Relaxed structures from a DFT study of Cl on As's site in Al2SbAs (P-4m2)

They can include metastable forms and reference structures, such as a clean host or a free molecule. Learned potentials proposed many of the starting structures, and made any amorphous part.

A periodic cell (Al24As11ClSb12, charge +2), relaxed in r2SCAN+rVV10 with forces of up to 0.15 eV/Å left:
48
Lattice="-4.1789 -8.3578 -5.9181 4.1789 -8.3578 5.9181 -8.3578 4.1789 5.9181" pbc="T T T"
As -6.294 -6.233 -2.925
Al -6.293 -8.374 -1.655
Al -2.105 -12.612 -1.606
Al -6.309 -4.121 -1.599
Al -2.09 -3.961 -1.532
Al -2.091 -8.927 -1.289
Sb -4.179 -12.53 -0.005
Sb -8.343 -8.337 -0.018
Sb -4.245 -8.348 -0.004
Sb -12.504 -4.169 0.028
Sb -8.399 -4.157 0.031
Sb -4.207 -4.2 -0.029
Al -0.179 -14.551 1.48
Al -8.211 -2.012 1.496
Al -4.198 -10.453 1.595
Al -0.016 -10.404 1.618
Al -8.307 -6.269 1.58
Al -4.136 -6.263 1.595
Al -0.025 -6.247 1.611
Al -4.181 -2.09 1.56
Al -0.049 -2.101 1.579
Cl -10.428 -1.803 2.808
As -6.279 -10.436 2.947
As -10.444 -6.401 2.869
As -6.235 -6.278 2.933
As -2.109 -2.106 2.939
As -2.109 -10.412 2.952
As -2.084 -6.259 2.969
As -6.251 -2.08 2.977
Al -6.272 -12.507 4.299
Al -6.257 -8.359 4.288
Al -2.078 -8.342 4.318
Al 2.093 -8.321 4.345
Al -6.231 -4.201 4.278
Al -2.086 -4.171 4.317
Al -6.24 0.035 4.296
Sb -8.343 -8.271 5.889
Sb -4.184 -8.276 5.898
Sb 0.001 -8.346 5.922
Sb -8.291 -4.143 5.908
Sb -4.173 -4.142 5.902
Sb -8.329 -0.011 5.888
Al -0.009 -6.253 7.5
Al -4.146 -6.207 7.506
Al -4.178 -2.064 7.493
As -6.252 -6.19 8.84
As -6.265 -2.114 8.848
As -2.079 -6.237 8.879

A periodic cell (Al24As11ClSb12, charge +1, atomic moments summing to 0.3 μB), relaxed in r2SCAN+rVV10 with forces of up to 0.27 eV/Å left:
48
Lattice="-4.1789 -8.3578 -5.9181 4.1789 -8.3578 5.9181 -8.3578 4.1789 5.9181" pbc="T T T"
As -6.34 -6.276 -2.885
Al -2.103 -12.678 -1.58
Al -2.127 -8.604 -1.634
Al -6.252 -8.408 -1.577
Al -6.306 -4.156 -1.558
Al -2.039 -3.949 -1.511
Sb -8.34 -8.381 0.01
Sb -4.162 -8.399 0.005
Sb -0.047 -8.392 -0.028
Sb -4.175 -4.231 -0.023
Sb 0.012 -0.067 0.044
Sb -8.403 -4.201 0.076
Al -0.343 -14.624 1.419
Al -8.16 -2.034 1.51
Al -4.203 -10.468 1.605
Al -0.031 -10.425 1.624
Al -8.352 -6.326 1.633
Al -4.159 -6.315 1.595
Al -0.018 -6.329 1.591
Al 0.012 -2.154 1.641
Al -4.154 -2.121 1.582
Cl -10.259 -1.599 2.827
As -6.287 -10.467 2.971
As -2.117 -10.454 2.98
As -10.436 -6.476 2.971
As -6.25 -6.296 2.964
As -2.084 -6.278 2.961
As -6.222 -2.111 3.001
As -2.084 -2.121 2.966
Al -6.274 -12.523 4.338
Al -6.261 -8.388 4.315
Al -2.071 -8.357 4.312
Al 2.079 -8.374 4.336
Al -6.279 -4.224 4.343
Al -2.078 -4.199 4.33
Al -6.242 0.001 4.334
Sb -0.004 -8.375 5.936
Sb -8.348 -8.32 5.926
Sb -4.162 -8.315 5.898
Sb -4.172 -4.184 5.91
Sb 0 -4.208 5.94
Sb -8.32 -0.039 5.938
Al -0.046 -6.284 7.522
Al -4.158 -6.247 7.515
Al -4.19 -2.114 7.513
As -6.257 -6.23 8.845
As -2.101 -6.265 8.913
As -6.274 -2.172 8.867

A periodic cell (Al24As11ClSb12, charge -2), relaxed in r2SCAN+rVV10 with forces of up to 0.17 eV/Å left:
48
Lattice="-4.1789 -8.3578 -5.9181 4.1789 -8.3578 5.9181 -8.3578 4.1789 5.9181" pbc="T T T"
Al -4.022 -6.704 -4.094
As -6.254 -6.335 -2.987
Cl -2.341 -5.05 -2.787
Al -2.05 -7.903 -2.555
Al -6.227 -4.221 -1.676
Al -2.016 -12.469 -1.576
Al -6.208 -8.374 -1.565
Al -2.162 -3.471 -1.289
Sb -0.183 -8.372 -0.217
Sb -3.955 -8.267 -0.225
Sb -8.29 -4.312 -0.092
Sb -4.153 -12.503 -0.007
Sb -0.015 -4.207 0.023
Sb 0.008 -12.765 0.134
Sb -4.272 -4.083 0.128
Al -0.057 -10.442 1.459
Al -4.148 -10.322 1.489
Al -0.051 -6.39 1.527
Al -8.31 -6.37 1.554
Al -4.161 -6.327 1.552
Al 0.08 -2.136 1.585
Al -4.173 -2.015 1.698
Al -8.448 -2.52 1.883
As -6.226 -10.447 2.935
As -2.098 -10.449 2.933
As 2.008 -10.132 2.867
As -10.373 -6.234 2.924
As -6.231 -6.33 2.979
As -2.101 -6.339 2.989
As -6.232 -2.116 3.027
As -2.022 -2.105 2.958
Al -6.244 -12.57 4.29
Al 2.047 -8.157 4.271
Al -2.061 -4.208 4.299
Al -6.277 -0.028 4.34
Al -6.281 -8.412 4.406
Al -2.177 -8.429 4.415
Al -6.273 -4.22 4.368
Sb -0.008 -8.332 5.926
Sb -4.147 -4.283 5.925
Sb -4.146 -0.108 5.898
Sb -4.246 -8.625 6.114
Al -4.208 -6.377 7.524
Al 0.003 -6.245 7.515
Al -4.162 -2.166 7.515
As -6.294 -1.957 8.811
As -2.098 -6.311 8.869
Sb -4.22 -4.295 11.705

A periodic cell (Al24As11ClSb12, charge -1, atomic moments summing to 0.3 μB), relaxed in r2SCAN+rVV10 with forces of up to 0.12 eV/Å left:
48
Lattice="-4.1789 -8.3578 -5.9181 4.1789 -8.3578 5.9181 -8.3578 4.1789 5.9181" pbc="T T T"
Al -4.066 -6.688 -3.856
As -2.1 -10.553 -2.866
As -6.378 -6.342 -2.912
Al -2.537 -8.243 -1.983
Al -6.309 -4.226 -1.604
Al -1.996 -12.646 -1.498
Al -6.344 -8.393 -1.523
Al -1.987 -3.83 -1.533
Sb -0.284 -8.349 -0.229
Sb -4.147 -4.269 -0.079
Sb -0.043 -0.07 0.032
Sb -4.239 -8.432 0.055
Sb -8.405 -8.345 0.078
Sb -8.379 -4.158 0.086
Sb 0.045 -12.807 0.237
Al -0.108 -10.456 1.447
Al -7.948 -1.939 1.425
Al -0.033 -6.384 1.519
Al -4.059 -2.148 1.545
Al -4.225 -10.51 1.632
Al -4.197 -6.328 1.606
Al 0.059 -2.162 1.63
Al -8.389 -6.268 1.689
As -2.114 -10.488 2.946
As -2.08 -6.264 2.915
As 2.05 -6.29 2.938
Cl -9.678 -1.381 2.885
As -6.304 -10.48 3.002
As -6.277 -6.293 3.008
As -6.086 -2.103 2.981
As -2.038 -2.113 2.98
Al -2.034 -8.357 4.226
Al 2.096 -8.332 4.3
Al -2.09 -4.203 4.32
Al -6.242 0.008 4.321
Al -6.308 -12.546 4.379
Al -6.361 -8.404 4.383
Al -6.354 -4.198 4.35
Sb -4.116 -8.257 5.792
Sb 0.003 -8.393 5.898
Sb -4.208 -4.153 5.905
Sb 0.004 -4.227 5.931
Sb -8.314 -0.031 5.945
Al -0.05 -6.317 7.517
Al -4.173 -6.236 7.495
Al -4.209 -2.099 7.551
As -6.326 -6.149 8.749
As -2.117 -6.265 8.896

A periodic cell (Al24As11ClSb12, charge +2), relaxed in r2SCAN+rVV10:
48
Lattice="-4.1789 -8.3578 -5.9181 4.1789 -8.3578 5.9181 -8.3578 4.1789 5.9181" pbc="T T T"
As -6.408 -6.26 -2.944
Al -6.329 -4.129 -1.66
Al -2.115 -12.52 -1.615
Al -2.031 -8.495 -1.571
Al -6.298 -8.388 -1.64
Al -2.115 -3.65 -1.291
Sb -4.179 -8.305 -0.094
Sb -8.381 -4.214 -0.023
Sb -4.279 -4.19 -0.015
Al -0.524 -14.614 1.276
Al -4.209 -10.406 1.52
Al -8.206 -2.151 1.534
Al -0.086 -10.406 1.605
Al -8.328 -6.305 1.561
Al -4.175 -6.282 1.581
Al -0.048 -6.275 1.618
Al -4.199 -2.075 1.578
Al -0.009 -2.084 1.611
As -6.283 -10.42 2.908
As -2.16 -10.404 2.937
As 2.047 -10.332 2.899
As -10.424 -6.286 2.905
As -6.259 -6.282 2.943
As 2.071 -6.226 2.935
Cl -10.194 -2.374 2.927
As -2.106 -2.102 2.923
As -2.125 -6.275 2.967
As -6.244 -2.097 2.994
Al -6.267 -12.482 4.271
Al -6.263 -8.373 4.288
Al -2.144 -8.352 4.341
Al 2.042 -8.277 4.305
Al -6.237 -4.21 4.313
Al -2.102 -4.175 4.297
Al -6.26 0.027 4.297
Sb -8.351 -8.284 5.896
Sb -0.038 -8.346 5.91
Sb -8.323 -4.159 5.91
Sb -4.168 -4.187 5.908
Sb -0.02 -4.157 5.89
Sb -8.323 -0.007 5.931
Sb -4.18 -0.022 5.893
Sb -4.237 -8.373 5.968
Al -4.188 -6.252 7.505
Al -0.112 -6.243 7.473
Al -4.206 -2.097 7.487
As -2.14 -6.243 8.888
Sb -4.179 -4.217 11.792

A periodic cell (Al24As11ClSb12, charge +2), relaxed in r2SCAN+rVV10 with forces of up to 0.12 eV/Å left:
48
Lattice="-4.1789 -8.3578 -5.9181 4.1789 -8.3578 5.9181 -8.3578 4.1789 5.9181" pbc="T T T"
As -6.319 -6.26 -2.919
Al -2.093 -12.575 -1.587
Al -6.296 -8.393 -1.634
Al -6.304 -4.137 -1.614
Al -2.085 -8.633 -1.46
Al -2.093 -3.935 -1.473
Sb -4.223 -8.339 -0.022
Sb -8.386 -4.203 0.013
Sb -4.225 -4.212 -0.012
Al -0.239 -14.614 1.462
Al -8.165 -2.081 1.498
Al -4.187 -10.449 1.572
Al -0.043 -10.416 1.609
Al -8.315 -6.297 1.591
Al -4.153 -6.281 1.607
Al -0.018 -6.275 1.628
Al -4.167 -2.096 1.57
Al -0.024 -2.117 1.594
As -6.27 -10.44 2.934
As -10.434 -6.338 2.904
Cl -10.413 -2.068 2.93
As -2.096 -2.118 2.944
As -2.12 -10.42 2.956
As -6.244 -6.291 2.954
As -2.093 -6.278 2.977
As -6.227 -2.099 2.996
Al -6.265 -12.506 4.291
Al -6.256 -8.379 4.299
Al -2.093 -8.357 4.337
Al 2.082 -8.329 4.335
Al -6.23 -4.216 4.305
Al -2.086 -4.187 4.32
Al -6.24 0.022 4.305
Sb -0.002 -8.359 5.923
Sb -8.328 -8.307 5.921
Sb -4.197 -8.319 5.934
Sb -8.308 -4.154 5.908
Sb -4.166 -4.172 5.918
Sb -0.001 -4.181 5.914
Sb -8.319 -0.035 5.91
Sb -4.17 -0.01 5.914
Sb -8.331 4.149 5.922
Al -0.026 -6.264 7.498
Al -4.152 -6.236 7.521
Al -4.184 -2.091 7.504
As -6.272 -6.211 8.833
As -2.085 -6.251 8.888
As -6.264 -2.095 8.869

A periodic cell (Al24As11ClSb12, charge +1, atomic moments summing to 0.3 μB), relaxed in r2SCAN+rVV10 with forces of up to 0.24 eV/Å left:
48
Lattice="-4.1789 -8.3578 -5.9181 4.1789 -8.3578 5.9181 -8.3578 4.1789 5.9181" pbc="T T T"
As -6.392 -6.264 -2.884
Al -2.097 -12.634 -1.58
Al -2.125 -8.575 -1.588
Al -6.258 -8.384 -1.578
Al -6.302 -4.139 -1.562
Al -2.013 -3.941 -1.505
Sb -4.179 -12.545 0.021
Sb -8.337 -8.354 0.02
Sb -4.176 -8.374 0.016
Sb -0.028 -8.357 -0.023
Sb -4.16 -4.218 -0.035
Sb -0.007 -0.056 0.034
Sb -8.386 -4.16 0.084
Al -0.457 -14.633 1.383
Al -8.136 -2.002 1.545
Al -4.2 -10.452 1.607
Al -0.037 -10.416 1.619
Al -8.337 -6.29 1.63
Al -4.158 -6.288 1.601
Al -0.013 -6.298 1.607
Al -4.131 -2.109 1.577
Al 0.023 -2.125 1.654
Cl -10.097 -1.657 2.923
As -6.283 -10.448 2.979
As -2.116 -10.435 2.978
As -10.423 -6.407 2.978
As -6.245 -6.274 2.978
As -2.084 -6.258 2.968
As 2.086 -6.323 2.963
As -6.183 -2.092 3.005
As -2.071 -2.099 2.973
Al -6.256 -8.373 4.325
Al 2.074 -8.364 4.336
Al -2.076 -8.34 4.318
Al -6.259 -4.197 4.349
Al -2.08 -4.177 4.336
Al -6.236 0.017 4.344
Al -6.272 -12.498 4.356
Sb -0.01 -8.359 5.939
Sb -8.342 -8.321 5.936
Sb -4.16 -8.301 5.909
Sb -4.167 -4.161 5.928
Sb -8.306 -0.009 5.958
Al -0.087 -6.266 7.526
Al -4.169 -6.232 7.52
Al -4.188 -2.087 7.524
As -6.27 -6.225 8.843
As -2.125 -6.244 8.93

A periodic cell (Al24As11ClSb12, charge +1, atomic moments summing to 0.3 μB), relaxed in r2SCAN+rVV10 with forces of up to 0.20 eV/Å left:
48
Lattice="-4.1789 -8.3578 -5.9181 4.1789 -8.3578 5.9181 -8.3578 4.1789 5.9181" pbc="T T T"
Sb -4.168 -8.338 -5.897
Cl -2.474 -5.974 -2.957
As -6.355 -6.27 -2.929
Al -2.108 -12.592 -1.616
Al -6.277 -8.387 -1.624
Al -6.306 -4.154 -1.613
Al -2.074 -8.694 -1.495
Al -2.177 -3.979 -1.542
Sb -4.188 -8.358 -0.026
Sb -8.375 -4.199 0.003
Sb -4.24 -4.18 0.016
Al -0.245 -14.564 1.512
Al -8.085 -2.122 1.531
Al -0.007 -2.118 1.547
Al -4.199 -10.448 1.584
Al -0.039 -10.419 1.589
Al -8.306 -6.294 1.579
Al -4.152 -6.281 1.59
Al -0.027 -6.262 1.584
Al -4.112 -2.081 1.589
As -10.434 -6.381 2.875
As -2.038 -2.112 2.947
As -6.282 -10.447 2.951
As -2.116 -10.429 2.953
As -6.238 -6.292 2.957
As -2.086 -6.268 2.959
As -6.148 -2.097 2.998
Al -6.276 -12.515 4.315
Al -6.254 -8.381 4.319
Al -2.097 -8.353 4.321
Al 2.078 -8.33 4.332
Al -6.23 -4.207 4.307
Al -2.081 -4.184 4.316
Al -6.254 0.013 4.312
Sb -4.178 -8.372 5.941
Sb -0.012 -8.357 5.921
Sb -8.366 -8.311 5.887
Sb -8.328 -4.162 5.892
Sb -4.165 -4.19 5.918
Sb -0.001 -4.179 5.916
Sb -8.383 -0.03 5.851
Sb -4.17 -0.012 5.906
Al -4.176 -6.268 7.512
Al -0.053 -6.265 7.502
Al -4.186 -2.096 7.498
As -6.287 -6.209 8.839
As -6.279 -2.112 8.848
As -2.113 -6.256 8.891

A periodic cell (Al24As11ClSb12), relaxed in r2SCAN+rVV10:
48
Lattice="-4.1789 -8.3578 -5.9181 4.1789 -8.3578 5.9181 -8.3578 4.1789 5.9181" pbc="T T T"
Cl -2.878 -5.475 -2.968
As -6.442 -6.251 -2.947
Al -1.631 -8.211 -2.045
Al -2.125 -12.464 -1.684
Al -6.166 -8.376 -1.633
Al -6.319 -4.144 -1.626
Al -2.26 -3.781 -1.443
Sb -3.889 -8.26 -0.291
Sb -0.061 -4.206 -0.055
Sb -4.176 -12.512 -0.034
Sb -8.343 -4.294 -0.009
Sb -4.306 -4.114 0.093
Al -0.403 -14.442 1.431
Al -4.133 -10.33 1.433
Al -8.292 -6.418 1.534
Al -4.144 -6.326 1.522
Al 0.001 -2.075 1.523
Al -0.055 -10.38 1.605
Al -0.046 -6.296 1.589
Al -4.201 -2.033 1.655
Al -8.484 -2.559 1.988
As -10.415 -6.275 2.828
As -6.206 -10.429 2.906
As -2.141 -10.417 2.947
As -2.056 -2.107 2.923
As 2.038 -10.262 2.956
As -6.204 -6.345 2.955
As -2.124 -6.339 2.995
As -6.235 -2.151 3.038
Al -6.238 -12.507 4.308
Al 2.064 -8.206 4.346
Al -2.075 -4.203 4.284
Al -6.255 -0.047 4.343
Al -6.212 -8.41 4.372
Al -2.213 -8.421 4.448
Al -6.156 -4.25 4.36
Sb -8.416 -8.214 5.815
Sb -8.335 -12.439 5.935
Sb -0.038 -8.326 5.937
Sb -8.287 -4.181 5.899
Sb -4.094 -0.132 5.864
Sb -4.097 -4.306 5.963
Sb -4.28 -8.66 6.189
Al -4.217 -6.397 7.547
Al -0.14 -6.228 7.509
Al -4.151 -2.169 7.509
As -6.277 -2.021 8.827
As -2.163 -6.288 8.937

A periodic cell (Al24As11ClSb12, charge +2), relaxed in r2SCAN+rVV10 with forces of up to 0.13 eV/Å left:
48
Lattice="-4.1789 -8.3578 -5.9181 4.1789 -8.3578 5.9181 -8.3578 4.1789 5.9181" pbc="T T T"
Sb -4.172 -8.36 -5.907
As -6.339 -6.239 -2.927
Al -2.121 -12.584 -1.598
Al -6.318 -8.374 -1.642
Al -6.323 -4.122 -1.607
Al -2.111 -3.951 -1.516
Al -2.105 -8.783 -1.365
Sb -4.252 -8.331 -0.019
Sb -8.408 -4.165 0.022
Sb -4.229 -4.195 -0.031
Al -0.269 -14.576 1.446
Al -8.211 -2.04 1.498
Al -4.214 -10.439 1.581
Al -0.047 -10.411 1.611
Al -8.334 -6.272 1.579
Al -4.173 -6.258 1.594
Al -0.039 -6.25 1.61
Al -4.19 -2.082 1.557
Al -0.055 -2.1 1.58
As -6.295 -10.431 2.944
As -10.46 -6.358 2.888
As -6.265 -6.268 2.944
As 2.073 -6.274 2.94
As -2.12 -2.099 2.938
Cl -10.42 -1.893 2.875
As -2.134 -10.408 2.951
As -2.111 -6.256 2.961
As -6.258 -2.079 2.978
Al -6.284 -12.501 4.298
Al -6.274 -8.357 4.292
Al -2.11 -8.335 4.32
Al 2.063 -8.319 4.336
Al -6.252 -4.193 4.294
Al -2.108 -4.169 4.313
Al -6.265 0.035 4.302
Sb -8.357 -8.286 5.897
Sb -4.211 -8.298 5.914
Sb -0.027 -8.339 5.917
Sb -4.189 -4.151 5.906
Sb -0.023 -4.159 5.907
Sb -8.323 -4.146 5.909
Sb -8.356 -0.012 5.892
Sb -4.193 0.014 5.903
Al -4.175 -6.217 7.506
Al -0.051 -6.244 7.49
Al -4.201 -2.07 7.494
As -6.282 -6.198 8.838
As -2.109 -6.238 8.882

A periodic cell (Al24As11ClSb12, charge +1, atomic moments summing to 0.3 μB), relaxed in r2SCAN+rVV10 with forces of up to 0.19 eV/Å left:
48
Lattice="-4.1789 -8.3578 -5.9181 4.1789 -8.3578 5.9181 -8.3578 4.1789 5.9181" pbc="T T T"
As -6.396 -6.25 -2.931
Al -2.118 -12.517 -1.626
Al -6.295 -8.378 -1.625
Al -6.277 -4.135 -1.616
Al -2.162 -3.943 -1.628
Al -2.025 -8.579 -1.546
Sb -4.174 -8.31 -0.07
Sb -8.367 -4.21 -0.038
Sb -0.076 -4.156 -0.035
Sb -4.204 -4.147 -0.003
Al -0.472 -14.584 1.331
Al -4.199 -10.411 1.546
Al -8.181 -2.153 1.522
Al -0.032 -10.389 1.63
Al -8.33 -6.286 1.567
Al -4.171 -6.245 1.569
Al -0.042 -6.224 1.586
Al -4.193 -2.069 1.587
Al -0.03 -2.101 1.588
As -6.284 -10.424 2.922
As -2.135 -10.412 2.949
As -10.438 -6.3 2.888
As -6.257 -6.278 2.944
As 2.067 -6.203 2.928
Cl -10.175 -2.536 2.87
As -2.105 -2.091 2.939
As 2.059 -10.278 2.953
As -2.114 -6.27 2.962
As -6.247 -2.078 3.004
Al -6.284 -12.488 4.293
Al -6.27 -8.369 4.302
Al -2.137 -8.346 4.343
Al 2.041 -8.237 4.317
Al -6.255 -4.197 4.311
Al -2.103 -4.172 4.3
Al -6.312 0.03 4.337
Sb 4.166 -8.373 5.901
Sb -8.365 -8.263 5.9
Sb -0.038 -8.331 5.923
Sb -8.324 -4.153 5.929
Sb -4.178 -4.173 5.903
Sb -0.02 -4.155 5.896
Sb -4.194 -0.003 5.893
Sb -4.237 -8.359 5.976
Al -4.223 -6.23 7.524
Al -0.111 -6.237 7.493
Al -4.205 -2.082 7.487
As -2.153 -6.241 8.896

A periodic cell (Al24As11ClSb12, charge +2), relaxed in r2SCAN+rVV10 with forces of up to 0.15 eV/Å left:
48
Lattice="-4.1789 -8.3578 -5.9181 4.1789 -8.3578 5.9181 -8.3578 4.1789 5.9181" pbc="T T T"
As -6.356 -6.265 -2.9
Al -2.101 -12.612 -1.589
Al -6.298 -8.408 -1.626
Al -6.307 -4.144 -1.581
Al -2.065 -4.027 -1.527
Al -2.077 -8.814 -1.342
Sb -4.229 -8.358 -0.007
Sb -4.192 -4.227 -0.031
Sb -8.394 -4.185 0.052
Al -0.367 -14.608 1.4
Al -8.179 -2.053 1.528
Al -4.192 -10.469 1.591
Al -0.026 -10.437 1.631
Al -8.306 -6.299 1.596
Al -4.149 -6.282 1.604
Al -0.016 -6.275 1.625
Al -4.159 -2.118 1.564
Al -0.032 -2.131 1.6
As -10.435 -6.383 2.902
Cl -10.309 -1.892 2.937
As -6.272 -10.455 2.954
As -2.115 -10.438 2.966
As -6.237 -6.298 2.96
As -2.089 -6.286 2.975
As -6.218 -2.107 2.992
As -2.097 -2.129 2.953
Al -6.26 -12.52 4.314
Al -6.248 -8.388 4.308
Al -2.087 -8.364 4.334
Al 2.077 -8.358 4.345
Al -6.222 -4.22 4.307
Al -2.086 -4.199 4.326
Al -6.238 0.006 4.321
Sb -0.008 -8.37 5.933
Sb -8.336 -8.308 5.91
Sb -4.184 -8.322 5.93
Sb -8.29 -4.172 5.926
Sb -4.163 -4.176 5.923
Sb -0.002 -4.192 5.92
Sb -8.324 -0.035 5.913
Sb -4.168 -0.013 5.923
Sb -8.333 4.138 5.937
Al -0.055 -6.275 7.504
Al -4.163 -6.241 7.521
Al -4.181 -2.097 7.51
As -2.102 -6.263 8.904
As -6.264 -6.242 8.859
As -6.264 -2.128 8.873

A periodic cell (Al48As23ClSb24, charge +2), relaxed in r2SCAN+rVV10:
96
Lattice="0 8.3578 11.8363 8.3578 -12.5367 0 8.3578 12.5367 0" pbc="T T T"
Sb 8.345 4.194 0.008
Sb 8.352 8.366 -0.001
Sb 4.14 4.174 0.056
Al 7.819 -10.443 1.281
Al 4.347 2.026 1.543
Al 8.301 -6.209 1.621
Al 4.208 -2.113 1.585
Al 8.355 -2.069 1.589
Al 12.526 -2.082 1.584
Al 8.36 2.099 1.586
Al 12.439 2.097 1.576
Al 4.211 6.298 1.603
Al 8.361 6.282 1.597
Al 12.507 6.279 1.589
Al 8.334 10.423 1.623
As 10.438 -6.132 2.918
As 10.443 -2.034 2.945
As 10.46 10.404 2.924
As 6.229 -6.229 2.964
As 6.275 -2.083 2.96
Cl 2.369 1.799 2.959
As 6.303 2.088 3.001
As 10.408 2.112 2.979
As 14.498 2.101 3.007
As 6.277 6.291 2.965
As 10.437 6.275 2.964
As 6.247 10.443 2.958
Al 6.255 -4.152 4.341
Al 10.44 -4.069 4.342
Al 6.304 -0.018 4.336
Al 10.452 0.026 4.329
Al 14.606 -0.028 4.321
Al 6.295 4.21 4.309
Al 10.432 4.199 4.331
Al 14.569 4.237 4.307
Al 10.444 8.343 4.338
Al 6.265 8.368 4.339
Al 10.516 12.37 4.373
Al 2.081 4.737 4.656
Sb 8.349 -4.16 5.922
Sb 4.225 0.005 5.937
Sb 8.377 0.003 5.933
Sb 12.538 0.01 5.925
Sb 4.238 4.184 5.949
Sb 8.352 4.192 5.933
Sb 12.517 4.188 5.932
Sb 16.635 4.172 5.937
Sb 4.174 8.379 5.923
Sb 8.354 8.377 5.922
Sb 12.528 8.374 5.928
Sb 8.374 12.582 5.864
Al 8.338 -6.235 7.529
Al 8.348 -2.08 7.524
Al 4.152 2.086 7.542
Al 8.359 2.094 7.517
Al 12.531 2.094 7.521
Al 4.188 6.307 7.537
Al 8.356 6.288 7.516
Al 12.519 6.283 7.515
Al 12.536 10.449 7.535
Al 4.186 10.463 7.519
Al 8.365 10.48 7.493
Al 8.36 14.614 7.541
As 6.27 -2.073 8.896
As 10.445 -2.079 8.871
As 6.261 2.109 8.869
As 10.444 2.09 8.891
As 2.08 6.279 8.874
As 6.273 6.282 8.883
As 10.438 6.274 8.88
As 14.608 6.269 8.876
As 6.274 10.48 8.87
As 10.439 10.467 8.872
As 6.256 14.623 8.888
As 10.434 14.642 8.893
Al 6.239 0.028 10.234
Al 10.455 -0.01 10.231
Al 2.081 4.199 10.248
Al 6.266 4.192 10.24
Al 10.443 4.185 10.242
Al 14.624 4.183 10.241
Al 2.099 8.382 10.217
Al 6.29 8.381 10.217
Al 10.433 8.369 10.225
Al 14.601 8.358 10.225
Al 10.427 12.543 10.242
Al 6.249 12.539 10.268
Sb 8.363 0.08 11.834
Sb 4.177 4.174 11.822
Sb 8.354 4.2 11.832
Sb 12.534 4.186 11.828
Sb 4.189 8.318 11.808
Sb 8.355 8.373 11.831
Sb 12.52 8.363 11.825
Sb 12.516 12.549 11.834
Sb 8.364 20.834 11.816

A periodic cell (Al48As23ClSb24), relaxed in r2SCAN+rVV10:
96
Lattice="0 8.3578 11.8363 8.3578 -12.5367 0 8.3578 12.5367 0" pbc="T T T"
Sb 12.558 -4.268 0.001
Sb 12.529 -0.031 0.007
Sb 8.332 4.171 0
Sb 0.069 0.056 0.093
Sb 4.098 3.86 0.272
Al 7.968 -10.271 1.462
Al 4.239 -2.182 1.512
Al 8.306 -6.211 1.573
Al 8.369 -2.071 1.581
Al 12.568 -2.143 1.579
Al 8.346 2.076 1.589
Al 12.438 2.066 1.586
Al 4.176 6.156 1.593
Al 12.522 6.225 1.583
Al 8.357 6.261 1.594
Al 8.411 10.439 1.619
Al 4.074 1.591 1.993
As 10.409 -6.103 2.918
As 10.47 -2.047 2.932
As 6.297 10.43 2.947
As 10.538 10.363 2.907
As 6.245 -6.266 2.963
As 6.292 -2.101 2.953
As 6.321 2.015 3.001
As 10.406 2.092 2.974
As 14.462 2.099 3.003
Cl 1.318 2.864 2.959
As 6.268 6.241 2.961
As 10.445 6.245 2.958
Al 2.588 0.088 3.894
Al 6.274 -4.175 4.329
Al 10.444 -4.076 4.336
Al 10.533 0.009 4.321
Al 6.254 4.134 4.302
Al 10.418 4.174 4.334
Al 14.549 4.205 4.347
Al 6.283 8.34 4.313
Al 10.473 8.329 4.318
Al 6.382 12.516 4.325
Al 6.384 -0.042 4.386
Al 1.874 4.57 4.465
Sb 8.673 12.624 5.632
Sb 4.089 4.14 5.82
Sb 8.358 -4.175 5.938
Sb 4.267 -0.067 5.935
Sb 12.635 -0.012 5.911
Sb 8.331 4.156 5.924
Sb 12.549 8.335 5.928
Sb 4.188 8.358 5.91
Sb 8.375 8.373 5.905
Sb 8.479 -0.034 5.95
Sb 12.486 4.17 5.964
Sb 16.562 4.215 6.048
Al 8.437 10.567 7.368
Al 4.141 2.063 7.454
Al 8.399 2.062 7.524
Al 12.555 2.055 7.535
Al 4.15 6.24 7.469
Al 8.366 6.266 7.488
Al 12.541 6.271 7.548
Al 4.216 10.443 7.518
Al 12.559 10.41 7.537
Al 8.357 14.524 7.467
Al 8.314 -6.223 7.593
Al 8.395 -2.102 7.554
As 6.247 2.11 8.79
As 6.259 6.255 8.815
As 6.34 10.488 8.814
As 10.432 14.606 8.848
As 6.292 -2.106 8.898
As 10.489 -2.108 8.903
As 10.481 2.036 8.924
As 2.082 6.265 8.889
As 10.439 6.252 8.881
As 10.448 10.444 8.853
As 6.268 14.532 8.913
As 14.608 6.288 8.96
Al 6.321 8.368 10.147
Al 6.193 0.04 10.156
Al 14.645 4.129 10.234
Al 2.09 4.153 10.222
Al 6.281 4.171 10.181
Al 10.471 4.154 10.242
Al 10.45 8.351 10.221
Al 10.416 12.525 10.223
Al 10.506 -0.056 10.326
Al 2.141 8.353 10.27
Al 14.66 8.381 10.322
Al 6.157 12.448 10.36
Sb 8.279 0.122 11.723
Sb 4.207 4.089 11.776
Sb 8.354 4.216 11.798
Sb 4.274 8.289 11.781
Sb 8.363 8.362 11.807
Sb 12.507 12.501 11.816
Sb 8.374 16.721 11.834
